1. Co(CO)3(NO)* → Co(CO)2(NO)* + CO* on Al/Co-terminated CoAl(110): RPBE//rev-vdW-DF2 forward activation barrier from the adsorbed reactant 0.00 eV, apparent activation energy relative to the gas-phase reactant -1.10 eV
2. MoO2(HCl)NCl* dissociation to MoO2NCl* + HCl* on β-Mo2N(001) (Mo/N termination): r2SCAN+rVV10//rev-vdW-DF2 (remark: the same calculation in rev-vdW-DF2 missed its lab check; only an estimate, as no saddle converged) forward activation barrier from the adsorbed reactant 0.19 eV
3. WSi2(112) surface reaction cyclo[CH2CH2CH2CH2CH2CH]* → cyclo[CH2CH2CH2CH2CHCH]* + H* (tetragonal crystal structure, silicon termination): rev-vdW-DF2 (remark: this method missed its lab check) forward activation barrier from the adsorbed reactant 1.71 eV
4. the reaction Si3H8* → SiH3SiHSiH3* + H* on Si-terminated C49-TiSi2(021) (axes a < c < b): rev-vdW-DF2 (remark: this method missed its lab check; an adsorbate has partly split; further bonds break past the saddle) forward activation barrier from the adsorbed reactant 0.01 eV
5. the reaction NH3* → NH2* + H* on Ru(0001) precovered with 1.9 chd per nm², 1.59 nm² cell, chd: 1,3-cyclohexadiene: rev-vdW-DF2 (remark: this method missed its lab check on clean surfaces' barriers) forward activation barrier from the adsorbed reactant 1.12 eV, reverse activation barrier from the separately adsorbed products 1.43 eV
6. dissociation of adsorbed CH3NH into CH3N* and H* on Si-terminated TaSi2(10-12): optB88-vdW//rev-vdW-DF2 (remark: the same calculation in rev-vdW-DF2 missed its lab check) forward activation barrier from the adsorbed reactant 1.21 eV
7. elementary step CCO* + * → C2* + O* on Mo(111): rev-vdW-DF2 (remark: this method missed its lab check) forward activation barrier from the adsorbed reactant 0.66 eV
8. dissociation of adsorbed SiH2Cl into SiHCl* and H* on Si-terminated CoSi2(111): rev-vdW-DF2 (remark: this method missed its lab check) forward activation barrier from the adsorbed reactant 0.20 eV
9. dissociation of adsorbed CHOH into COH* and H* on Si-terminated NbSi2(10-12): r2SCAN+rVV10//rev-vdW-DF2 (remark: the same calculation in rev-vdW-DF2 missed its lab check; the surface itself rearranges) forward activation barrier from the adsorbed reactant 0.75 eV
10. elementary step CH2C(O)CHCHCHCH* + * → CH2C(O)CHCCHCH* + H* on Rh(111): r2SCAN+rVV10//rev-vdW-DF2 (remark: the same calculation in rev-vdW-DF2 missed its lab check; the slab's lower magnetic state isn't used) forward activation barrier from the adsorbed reactant 0.40 eV
11. SiFN(CH3)2* → N(CH3)2* + SiF* on Si-terminated NiSi2(111): r2SCAN+rVV10//rev-vdW-DF2 (remark: the same calculation in rev-vdW-DF2 missed its lab check) forward activation barrier from the adsorbed reactant 0.65 eV
12. the reaction Al(acac)* → Al* + acac* on Al/Rh-terminated RhAl(110), acac: acetylacetonate: optB88-vdW//rev-vdW-DF2 (remark: the same calculation in rev-vdW-DF2 missed its lab check; the saddle has no imaginary mode on a rigid slab; the barrier may be too low, as DFT didn't follow the whole path; DFT didn't follow the whole path) forward activation barrier from the adsorbed reactant 2.27 eV
13. surface step HF* -> F* + H* on MnP-type RhSi (011), Si-terminated, in the b < a < c axis setting: RPBE//rev-vdW-DF2 forward activation barrier from the adsorbed reactant 0.26 eV, apparent activation energy relative to the gas-phase reactant 0.15 eV
14. reaction AlH3(N(CH3)3)* → AlH2(N(CH3)3)* + H* on Al/Ni-terminated NiAl(110) precovered with 1.2 acac per nm², 1.64 nm² cell, acac: acetylacetonate: rev-vdW-DF2 (remark: this method missed its lab check on clean surfaces' barriers) forward activation barrier from the adsorbed reactant 0.08 eV, apparent activation energy relative to the gas-phase reactant -1.82 eV
15. reaction Ir(EtCp)(cod)* → Ir(cyclo[CH2CH2CHCHCH2CHCHCH])(EtCp)* + H* on Al/Ir-terminated IrAl(110) precovered with 4.5 Al per nm², 1.79 nm² cell, cod: 1,5-cyclooctadiene: RPBE//rev-vdW-DF2 forward activation barrier from the adsorbed reactant 0.99 eV, apparent activation energy relative to the gas-phase reactant -0.27 eV
16. the reaction Ti(CH3CH(CH2)CH3)Cl3* → TiCl3* + CH3CH(CH2)CH3* on Al-terminated Al3Ti(110): optB88-vdW//rev-vdW-DF2 (remark: the same calculation in rev-vdW-DF2 missed its lab check) forward activation barrier from the adsorbed reactant 0.59 eV
17. formation of surface-bound Al(Me-amd) and C2H5 species from adsorbed Al(Me-amd)(C2H5) on the Al/Sc-terminated (111) facet of Al3Sc, Me-amd: N,N'-dimethylacetamidinate: RPBE//rev-vdW-DF2 forward activation barrier from the adsorbed reactant 1.01 eV
18. CH3NH(a) → CH2NH(a) + H(a) on CoSi(100)-Co/Si: RPBE//rev-vdW-DF2 forward activation barrier from the adsorbed reactant 1.02 eV
19. NH* → H* + N* on Si-terminated Mo3Si(110): RPBE//rev-vdW-DF2 forward activation barrier from the adsorbed reactant 1.43 eV
20. the reaction Cu(cyclo[CCH2CH2CHCHCH2CH2CH])* → Cu* + cyclo[CCH2CH2CHCHCH2CH2CH]* on Al-terminated θ-CuAl2(001): rev-vdW-DF2 (remark: this method missed its lab check; the surface itself rearranges; the saddle has no imaginary mode on a rigid slab) forward activation barrier from the adsorbed reactant 0.44 eV
21. Ta(NH2)Cl2* dissociation to Ta(NH)Cl2* + H* over ε-TaN(10-11) with N termination: rev-vdW-DF2 (remark: this method missed its lab check) forward activation barrier from the adsorbed reactant 0.94 eV
22. dissociation of adsorbed (CH3)3CNH2 into (CH3)3CNH* and H* on Si-terminated Mo5Si3(110): RPBE//rev-vdW-DF2 forward activation barrier from the adsorbed reactant 0.99 eV, apparent activation energy relative to the gas-phase reactant 0.94 eV
23. elementary step CH2COH* + * → CHCOH* + H* on Ni(111): RPBE//rev-vdW-DF2 (remark: the saddle is mainly another motion than the bond's breaking) forward activation barrier from the adsorbed reactant 0.28 eV
24. reaction Ru(Me-amd)* → Ru(CH3NC(CH3)NCH2)* + H* on Al-terminated RuAl(100), Me-amd: N,N'-dimethylacetamidinate: r2SCAN+rVV10//rev-vdW-DF2 (remark: the same calculation in rev-vdW-DF2 missed its lab check; the barrier may be too low, as DFT didn't follow the whole path) forward activation barrier from the adsorbed reactant 0.99 eV
25. reaction SiCl2CH3* → SiClCH3* + Cl* on Si-terminated ZrSi2(021) (axes c < a < b): r2SCAN+rVV10//rev-vdW-DF2 (remark: the same calculation in rev-vdW-DF2 missed its lab check; the barrier may be too low, as DFT didn't follow the whole path) forward activation barrier from the adsorbed reactant 0.58 eV
26. elementary step HCO* + * → CH* + O* on Ir(211): optB88-vdW//rev-vdW-DF2 (remark: the same calculation in rev-vdW-DF2 missed its lab check) forward activation barrier from the adsorbed reactant 1.12 eV
27. the reaction CH2CHC* → CHCHC* + H* on Al-terminated γ-TiAl(110): r2SCAN+rVV10//rev-vdW-DF2 (remark: the same calculation in rev-vdW-DF2 missed its lab check; the slab's lower magnetic state isn't used) forward activation barrier from the adsorbed reactant 0.77 eV
28. CH3N(CH3)CH2C(CH2)O* ⟶ CH3N(CH3)CHC(CH2)O* + H* at the Ni-terminated (100) facet of δ-phase Ni2Si (lattice constants b < a < c): optB88-vdW//rev-vdW-DF2 (remark: the same calculation in rev-vdW-DF2 missed its lab check) forward activation barrier from the adsorbed reactant 1.20 eV
29. CH3NCH2CH* → CH3N* + CH2CH* on Ni/Si-terminated NiSi(111): optB88-vdW//rev-vdW-DF2 (remark: the same calculation in rev-vdW-DF2 missed its lab check) forward activation barrier from the adsorbed reactant 1.30 eV
30. the reaction WO(C2H5)Cl3* → WO(C2H4)Cl3* + H* on W(110): optB88-vdW//rev-vdW-DF2 (remark: the same calculation in rev-vdW-DF2 missed its lab check) forward activation barrier from the adsorbed reactant 0.71 eV
31. MoOI3* dissociation to MoI3* + O* over the hexagonal MoSi2(10-11) surface with Si termination: RPBE//rev-vdW-DF2 (remark: the surface itself rearranges; the saddle has no imaginary mode on a rigid slab) forward activation barrier from the adsorbed reactant 0.44 eV
32. the reaction P2* → 2 P* on Si-terminated PtSi(011) (axes b < a < c): optB88-vdW//rev-vdW-DF2 (remark: the same calculation in rev-vdW-DF2 missed its lab check) forward activation barrier from the adsorbed reactant 0.74 eV